[r2SCAN] HfTi₂NbC₄ (No. 10): L* value = 72, CIELAB a* = -2, b* (CIELAB color) = -1, chroma C* = 2
[r2SCAN] RhPtCuSn (F-43m): L* value = 75, CIELAB a* = 2, b* (CIELAB color) = 9, chroma C* = 9
[r2SCAN] Sr₂PtZn₃Ga₄ (No. 115): L* value = 83, CIELAB a* = 3, b* (CIELAB color) = 11, chroma C* = 11
[r2SCAN] La2Rh4Ge3As (P-4m2): L* value = 73, CIELAB a* = -1, b* (CIELAB color) = 0.00, chroma C* = 1
[r2SCAN] Mg₄In₁₅Sn (No. 123): L* value = 96, CIELAB a* = 0.00, b* (CIELAB color) = 0.00, chroma C* = 0.00
[r2SCAN] Tb₂Au₂In (No. 127): L* value = 75, CIELAB a* = 10, b* (CIELAB color) = 1, chroma C* = 10
[r2SCAN] SrGa₂Al₂ (No. 139): L* value = 81, CIELAB a* = -4, b* (CIELAB color) = -1, chroma C* = 4
[r2SCAN] HfCoSi₂ (No. 71): L* value = 75, CIELAB a* = -3, b* (CIELAB color) = 1, chroma C* = 3